DFT results

We ran PBEsol + Boltzmann transport with a constant mean free path on YRu3B2 [P6/mmm, #191] (r2SCAN structure) (remark: not checked against measurements) and found that its transverse orbital magnetoresistance Δρ/ρ (averaged over three axes, with field times mean free path at 100 T nm) is 1.9 %, its transverse orbital magnetoresistance Δρ/ρ (averaged over three axes, with field times mean free path at 1000 T nm) is 39 %, its longitudinal orbital magnetoresistance Δρ/ρ (averaged over three axes, with field times mean free path at 100 T nm) is 0.93 % and its longitudinal orbital magnetoresistance Δρ/ρ (averaged over three axes, with field times mean free path at 1000 T nm) is 16 %.